When Sc₂ZrO₅ (scandium zirconium oxide) (space group Cmc2₁) (temperature: 300) is calculated with Boltzmann equation in PET-MAD, on a structure that the potential relaxed and DFT didn't, the wave-like tunneling fraction of κL at 300 K from the Boltzmann transport equation with a machine learning potential is 5.42 %, the proportion of heat-carrying phonon scattering due to 4-phonon interactions at 300 K (Peierls-Boltzmann equation, machine-learning force field) is 7.7 %, the mean free path above which phonons carry half of the heat at 300 K (Boltzmann transport, machine-learned potential) is 51.1 nm, the BTE-calculated a-axis lattice thermal conductivity κL at T = 300 K using a machine learning potential (MLP) is 12.34 W/m-K, the lattice thermal conductivity κb at 300 K from BTE calculations with an ML potential is 8.29 W/m-K and the κL along c at 300 K (MLIP-BTE) is 10.11 W/m-K.